DFT (PBE) gives InGaPAs (space group R3m) (+0.75% biaxial strain in the (0001) plane) a min. optical phonon freq. at Γ (imag. as negative) of 55.70 cm^-1.
DFT (r2SCAN) gives Cr3Si-type Ta3Si a min. optical phonon freq. at Γ (imag. as negative) of -31.09 cm^-1.
DFT (PBE) predicts that a sheet of In2SeS (+2% biaxial strain in its plane) has a min. optical phonon freq. at Γ (imag. as negative) of 39.68 cm^-1.
SevenNet-0 (machine-learned potential) gives β-Sn3N4 (space group P63/m) a min. optical phonon freq. at Γ (imag. as negative) of 54.08 cm^-1.
EAM (force field) gives Co6PtFe (space group #123) a min. optical phonon freq. at Γ (imag. as negative) of 113.7 cm^-1.
PET-MAD-S 1.6 (machine-learned potential) predicts that Al2AsN (space group #123) (uniaxial strain ε = -3% along [100]) has a min. optical phonon freq. at Γ (imag. as negative) of -355.0 cm^-1.
GFN1-xTB (tight binding) predicts that Sn3Si5 (space group P-43m) has a min. optical phonon freq. at Γ (imag. as negative) of 30.19 cm^-1.
DFT (r2SCAN) gives a sheet of InSe a min. optical phonon freq. at Γ (imag. as negative) of 39.72 cm^-1.
DFT (PBEsol) predicts that K2NiF4-type TiSr2O4 has a min. optical phonon freq. at Γ (imag. as negative) of 114.1 cm^-1.
DFT (PBEsol) gives Ga2PAs (space group #156) (biaxial ε_∥ = +1.5%, (0001) plane) a min. optical phonon freq. at Γ (imag. as negative) of 64.85 cm^-1.
DFT (r2SCAN) gives Ge3Si (space group #156) (biaxial ε_∥ = +0.75%, (0001) plane) a min. optical phonon freq. at Γ (imag. as negative) of 53.71 cm^-1.
PBE+D3(BJ) gives In2TeSe (space group R3m) (-4.5% biaxial strain in the (0001) plane) a min. optical phonon freq. at Γ (imag. as negative) of 34.79 cm^-1.
MACE-MPA-0 (machine-learned potential) gives GaIn3SbAs3 (space group #25) a min. optical phonon freq. at Γ (imag. as negative) of 46.73 cm^-1.
PET-OMAD-S (machine-learned potential) predicts that CdSiAs2 (space group #39) has a min. optical phonon freq. at Γ (imag. as negative) of 32.07 cm^-1.
SevenNet-0 (machine-learned potential) gives TiHfO4 (space group #119) (at 20 gigapascals) a min. optical phonon freq. at Γ (imag. as negative) of -27.57 cm^-1.
DFT-LDA predicts that CsCl-type CsBr (space group #221) (biaxial ε_∥ = +2.4%, (110) plane) has a min. optical phonon freq. at Γ (imag. as negative) of 66.27 cm^-1.